Simulation summary

Formula	Symmetry	System	Method	Calculated energy band gap [eV]
YCd<sub>2</sub>SbO<sub>6</sub>	R3	strained +0.75% in shear between [0001] and [11-20]	HSE06	3.5
CaLaBiTe	R3m	-	HSE06	0.7
Sc<sub>3</sub>As<sub>2</sub>S	Immm	(100) in-plane biaxial strain of -2%	r²SCAN	0.0
Cd<sub>2</sub>Zn<sub>5</sub>O<sub>7</sub>	R3m	-	HSE06	1.3